With r²SCAN, we obtain for a (121)-oriented Sr2MnSbO6 surface (I4/m) (remark: may be polar) a specific surface energy of 1.31 J m⁻².